Simulation summary

SrLaIn2 (P21/m) by DFT-r2SCAN → average volume of strontium atoms by Bader partitioning 23.8 Å³, average volume of lanthanum atoms by Bader partitioning 28.5 Å³, average volume of indium atoms by Bader partitioning 43.3 Å³
trigonal ThMgPd₂Ge₂ (P3̄m1) by DFT-r2SCAN → thorium 6d density of states at the Fermi energy per eV per thorium atom 0.85, thorium 5f density of states at the Fermi energy per eV per thorium atom 0.26, palladium 4d density of states at the Fermi energy per eV per palladium atom 0.31, germanium 4s density of states at the Fermi energy per eV per germanium atom 0.024, germanium 4p density of states at the Fermi energy per eV per germanium atom 0.52
orthorhombic SrP₅ (Pnma) by DFT-r2SCAN → electric field gradient Vzz at Sr -3.07 ×10²¹ V/m², asymmetry parameter of the electric field gradient at Sr 0.39, absolute value of the nuclear quadrupole coupling constant of strontium 22.6 MHz, Sr NQR frequency ν_NQR (highest line) 3.72 MHz
CrCoRuGa (F-43m) by DFT-r2SCAN → calculated bandgap energy 0.00 eV
monoclinic NaTl₂PuCl₆ (P2₁/c) by r2SCAN+rVV10 → modulus of the Pu atomic spin moment with SO coupling 4.52 μB
tetragonal Y₂FeAl₄Ge₂ (I4/mmm) by DFT-r2SCAN → DOS at the Fermi level 0.36 per eV per atom
Y6SiP2Se3 (C2/m) by DFT-r2SCAN → interband ε2 averaged over 800–2500 nm 1.9
tetragonal HfPdCuSi₂ (I4̄m2) by DFT-r2SCAN → interband imaginary permittivity ε″ at 0.5 eV 74, interband imaginary permittivity ε″ at 0.75 eV 43, interband imaginary permittivity ε″ at 1 eV 20, interband imaginary permittivity ε″ at 1.25 eV 15, interband imaginary permittivity ε″ at 1.5 eV 16, interband imaginary permittivity ε″ at 2 eV 21